DFT results

With r2SCAN with HSE06 band edges, we obtain for the In/BP(110) contact (remark: this method failed a lab check: a barrier's change between two contacts on one III–V crystal; this method failed a lab check: a barrier's change between two nitrides or other such compounds on Si or Ge) an n-type Schottky barrier height of 1.45 eV and a p-type Schottky barrier height of 0.498 eV.
With r2SCAN+rVV10 with HSE06 band edges, we obtain for P4/mmm TiAl(110) on Pmn21 AgCu2PS4(010) (remark: this method failed a lab check: a barrier's change between two metals on one substrate) an n-type Schottky barrier height of 1.47 eV and a p-type Schottky barrier height of 1.03 eV.
With r2SCAN+rVV10 with HSE06 band edges, we obtain for HgCdTe2(001) [zincblende (100)] contacted by hexagonal NbN(10-12), fit 2 (remark: this method failed a lab check: a barrier's change between two metals on one substrate) an n-type Schottky barrier height of -0.257 eV and a p-type Schottky barrier height of 0.690 eV.
Calculations on RuAl2(001) contacted by Al(100) with r2SCAN+rVV10 with HSE06 band edges (remark: this method failed a lab check: a barrier's change between two metals on one substrate) yield an n-type Schottky barrier height of 0.530 eV and a p-type Schottky barrier height of 0.0636 eV.
Calculations on P63/mmc Hf3Al3C5(0001) on I-42d MgSiAs2(100) with r2SCAN+rVV10 with HSE06 band edges (remark: this method failed a lab check: a barrier's change between two metals on one substrate) yield an n-type Schottky barrier height of 0.829 eV and a p-type Schottky barrier height of 0.928 eV.
Calculations on CaCN2(11-20) contacted by Ag(110), fit 3 with r2SCAN+rVV10 with HSE06 band edges (remark: this method failed a lab check: a barrier's change between two metals on one substrate) yield an n-type Schottky barrier height of 2.62 eV and a p-type Schottky barrier height of 2.24 eV.
With r2SCAN with HSE06 band edges, we obtain for the Sb/CdS(000-1) contact (remark: this method failed a lab check: a barrier's change between two contacts on one III–V crystal; this method failed a lab check: a barrier's change between two nitrides or other such compounds on Si or Ge) an n-type Schottky barrier height of 1.34 eV and a p-type Schottky barrier height of 0.820 eV.
Calculations on WSSe monolayer (Se side down) in contact with PtTe2 with r2SCAN+rVV10 with HSE06 band edges (remark: this method failed a lab check: a barrier's change between two contacts, against spectra) yield an n-type Schottky barrier height of 1.05 eV and a p-type Schottky barrier height of 0.883 eV.
Calculations on SnSe monolayer in contact with W(111) with r2SCAN+rVV10 with HSE06 band edges (remark: the sheet didn't stay whole; this method failed a lab check: a barrier's change between two contacts, against spectra) yield an n-type Schottky barrier height of 0.685 eV and a p-type Schottky barrier height of 0.860 eV.
With r2SCAN+rVV10 with HSE06 band edges, we obtain for YVO4(110) contacted by NbB2(10-11) (remark: this method failed a lab check: a barrier's change between two metals on one substrate) an n-type Schottky barrier height of 0.411 eV and a p-type Schottky barrier height of 4.04 eV.
Calculations on LaYO3(110) contacted by TaS2(0001), fit 2 with r2SCAN+rVV10 with HSE06 band edges (remark: this method failed a lab check: a barrier's change between two metals on one substrate) yield an n-type Schottky barrier height of 5.54 eV and a p-type Schottky barrier height of 0.816 eV.
Calculations on AlGa3N4(010) [wurtzite (11-20)] contacted by LaBi(100) with r2SCAN+rVV10 with HSE06 band edges (remark: this method failed a lab check: a barrier's change between two metals on one substrate) yield an n-type Schottky barrier height of 1.29 eV and a p-type Schottky barrier height of 2.44 eV.